Computed values

When HCl/SiO₂(0001) (α-quartz, 3.5 molecules nm⁻² adsorbed on the clean siloxane-bridged surface) (1.44 nm² cell) is calculated with rev-vdW-DF2//r2SCAN+rVV10 (remark: a rebuilt layer, which a real surface needn't reach), the shift of the vacuum level from the unmodified surface (against the potential deep in the slab) is -0.50 eV.
When InP(110) + 4.1 Cl/nm² (adsorbed on the bare surface) (1.47 nm² cell) is calculated with r2SCAN+rVV10 (remark: a rebuilt layer, which a real surface needn't reach; this method missed its lab check on level shifts), the shift of the vacuum level from the unmodified surface (against the potential deep in the slab) is 1.30 eV.
When the originally bare (0001) face of alpha-Al₂O₃ with 7.3 oxygen atoms removed per square nanometer and 2 Cl put in place of each (1.37 nm² cell) is calculated with rev-vdW-DF2//r2SCAN+rVV10 (remark: a rebuilt layer, which a real surface needn't reach), the shift of the vacuum level from the unmodified surface (against the potential deep in the slab) is 3.54 eV.
When AlN(101̄0) + 19.4 H/nm² (adsorbed on the bare surface) (0.93 nm² cell) is calculated with rev-vdW-DF2//r2SCAN+rVV10 (remark: a rebuilt layer, which a real surface needn't reach), the shift of the vacuum level from the unmodified surface (against the potential deep in the slab) is 1.09 eV.
When initially bare amorphous HfO2, after adsorbing 0.8 HCl per nm² (1.20 nm² cell) is calculated with r2SCAN+rVV10 (remark: one patch of a glass that a learned potential made), the shift of the vacuum level from the unmodified surface (against the potential deep in the slab) is 0.08 eV.
We ran RPBE//r2SCAN+rVV10 on Ge(100)-p(2×2) + 12.5 O/nm², adsorbed on the bare buckled-dimer surface (1.28 nm² cell) (remark: a rebuilt layer, which a real surface needn't reach; r2SCAN+rVV10 missed its lab check on level shifts) and found that its shift of the vacuum level from the unmodified surface (against the potential deep in the slab) is 0.16 eV.
When hydroxylated wurtzite ZnO(0001), with 5.6 bridging OH per nm², after replacing 1.8 OH per nm² by Cl (1.08 nm² cell) is calculated with RPBE//r2SCAN+rVV10 (remark: a rebuilt layer, which a real surface needn't reach; the polar slab has an unscreened field), the shift of the vacuum level from the unmodified surface (against the potential deep in the slab) is 1.32 eV.
When F/NH-terminated β-Si₃N₄(0001) (6.0 F/nm², 6.0 NH/nm²) after adsorption of 4.0 HF/nm² (1.50 nm² cell) is calculated with rev-vdW-DF2//r2SCAN+rVV10 (remark: a rebuilt layer, which a real surface needn't reach), the shift of the vacuum level from the unmodified surface (against the potential deep in the slab) is 0.18 eV.